{"formula": "tetragonal Sc6Ru4FeCo", "sg": "P4/mmm, tetragonal", "case": "periodic 1/1 multilayer", "xc": "MACE-MPA-0 (machine-learned potential)", "formation enthalpy [eV/atom]": -0.43}
{"formula": "HfAuGeSi", "sg": "P4/nmm", "xc": "DFT-PBEsol", "formation enthalpy [eV/atom]": -0.42}
{"formula": "ZnGeP2", "sg": "R3m", "xc": "DFT-HSE06", "DOS near EF (about ±0.4 eV) [states/eV per atom]": 0.046}
{"formula": "rhombohedral Hf3Nb3Sn2", "sg": "R32, rhombohedral", "case": "periodic 1/1 multilayer", "xc": "r²SCAN+D3(BJ)-ATM", "mean atomic volume [Å³ per atom]": 19.9}
{"formula": "trigonal SrPbH2O2ClBr", "sg": "P3m1, trigonal", "case": "periodic 1/1 multilayer", "xc": "DFT-PBEsol", "theoretical band gap [eV]": 2.87}
{"formula": "monoclinic SrSbO2Cl", "sg": "P2_1/m, monoclinic", "xc": "optB88-vdW", "hole effective mass (harmonic mean over directions) [m_0]": 1.362}
{"formula": "Cr8InGa", "sg": "P4/m", "case": "1 + 1 superlattice", "xc": "DFT-PBEsol", "remark": "not the ground state; doubtful", "formation enthalpy [eV/atom]": 0.12}
{"formula": "Co2Cu2NiAg", "sg": "Cm", "case": "2 + 2 superlattice", "xc": "vdW-DF-cx", "remark": "doubtful: it includes the strain energy of another functional's geometry", "formation enthalpy [eV/atom]": 0.21}